Simulation summary

Calculations on Sc$_5$Pt$_4$In [P4/mmm, #123] with DFT (r2SCAN) yield a calculated electronic band gap of 0.00 eV.
Calculations on C$_2$H$_{12}$F$_6$N$_6$Ti [C2/m, #12] (under 2 GPa) with HSE06+D3(BJ) yield a calculated electronic band gap of 4.27 eV.
With r2SCAN+rVV10, we obtain for CaPd$_2$GeSi [P4/nmm, #129] a calculated electronic band gap of 0.00 eV.
With WC, we obtain for Nb2MoPt [P4/mmm] a calculated electronic band gap of 0.00 eV.
With DFT (PBEsol), we obtain for Y$_2$TaCo$_2$ [Immm, #71] ((001) biaxial strain, ε = +3%) a calculated electronic band gap of 0.00 eV.
Calculations on Ni3N [P6322] (-0.5% uniaxial strain along [1-100]) with hybrid DFT (HSE06) yield a calculated electronic band gap of 0.00 eV.
Calculations on Pt$_5$PdS$_{12}$ [C2/m, #12] with CAM-B3LYP yield a calculated electronic band gap of 3.65 eV.
With HSE06+D3(BJ), we obtain for W$_2$MoS$_2$Se$_2$Te$_2$ [P3m1, #156] (remark: doubtful) a calculated electronic band gap of 0.23 eV.